Within r2SCAN+rVV10, SrLa₄P₅ in Immm, no. 71 is found to have a permittivity at 633 nm (ε1) of 4.8 and a permittivity at 633 nm (ε2) of 5.9.
Hf₂NiP in P2₁/m, no. 11 was studied in DFT-r2SCAN, where its permittivity at 633 nm (ε1) equals 2.6 and its permittivity at 633 nm (ε2) equals 15.